Computed values

HSE06 band edges on the r2SCAN+rVV10 line-up predicts that a short-circuited metal-insulator-metal stack (metal: Pt(111), insulator: wurtzite Al₀.₆₇Sc₀.₃₃N(0001)) (8 cation planes thick, ordered alloy with zigzag chains of the rarer cation, fcc Pt strained to fit the film, single domain, with 1/3 F added for each outermost cation at its top interface, polarized toward the top interface) (remark: this method missed its lab check) has an electron barrier (interface that the polarization points away from) of 2.08 eV, an electron barrier (interface that the polarization points toward) of 1.27 eV, a hole barrier (interface that the polarization points away from) of 1.91 eV and a hole barrier (interface that the polarization points toward) of 2.72 eV.
HSE06 band edges on the r2SCAN+rVV10 line-up predicts that a hexagonal wurtzite Al₀.₆₇Sc₀.₃₃N(0001) slab between the Ti-terminated (111) surfaces of two TiN electrodes shorted together (8 cation planes thick, ordered alloy with zigzag chains of the rarer cation, rock-salt TiN strained to fit the film, single domain, with Si in place of all the outermost cations at its top interface, polarized away from the top interface) (remark: this method missed its lab check; the electrode is strained by up to 5.6%; an interface reacted; carriers spilled into the film in r2SCAN+rVV10, so barriers and fields reflect a pinned band edge, not the interface) has an electron barrier (interface that the polarization points away from) of -0.10 eV, an electron barrier (interface that the polarization points toward) of 2.23 eV, a hole barrier (interface that the polarization points away from) of 4.54 eV and a hole barrier (interface that the polarization points toward) of 2.21 eV.
r2SCAN+rVV10 gives a polar Pca2_1 Hf₀.₅Zr₀.₅O₂(001) slab between the Ti faces of two TiN(111) electrodes shorted together (t = 8 cation planes, cation-ordered alloy, rock-salt TiN strained to lattice-match the film, sharp single-domain model, P measured from the cubic fluorite phase, Mo substituted for the electrode metal in its first plane at the top interface, P directed toward the top interface) (remark: the same calculation in HSE06 missed its lab check) an electron barrier (interface that the polarization points away from) of 0.98 eV, an electron barrier (interface that the polarization points toward) of 1.95 eV, a hole barrier (interface that the polarization points away from) of 3.64 eV and a hole barrier (interface that the polarization points toward) of 2.68 eV.
PBEsol on r2SCAN+rVV10 geometries predicts that a shorted capacitor of polar (Pca21) Hf0.5Zr0.5O2 (001) between RuAl(110) electrodes (8 cation planes thick, ordered alloy, CsCl-type RuAl strained to fit the film, abrupt single-domain model, polarization counted from cubic fluorite, with 1 O removed for each outermost cation at its top interface, polarized away from the top interface) (remark: the same calculation in HSE06 missed its lab check) has an electron barrier (interface that the polarization points away from) of 1.25 eV, an electron barrier (interface that the polarization points toward) of 1.52 eV, a hole barrier (interface that the polarization points away from) of 2.81 eV and a hole barrier (interface that the polarization points toward) of 2.54 eV.